Compound, Space group, System, Functional, Remark, Slope of the defect formation energy versus biaxial strain in the (001) plane (tensile positive) for charge state 0 [meV/%], "Strain derivative of the defect formation energy under uniaxial tension along [100], charge state 0 [meV/%]"
monoclinic HfO2, P21/c, "La on Hf's site, in its lowest form at each charge", r2SCAN, the supercell may bias an open shell's anisotropy; not checked against measurements, -237, -47